Simulation summary

- SmCr4Al8 (I4/mmm, no. 139): r2SCAN meta-GGA mean atomic volume 16.4 A^3/atom
- Sr3Au3Ge2 (Cmcm): r2SCAN meta-GGA mean atomic volume 27.2 A^3/atom
- chalcopyrite CuAlS2 (I-42d, no. 122): r2SCAN meta-GGA C11 118 GPa, C12 69.9 GPa, C13 73.7 GPa, C33 124 GPa, C44 52.9 GPa, C66 52.1 GPa
- Na2CaSbH (P4/mmm, no. 123): r2SCAN meta-GGA formation energy -0.71 eV/atom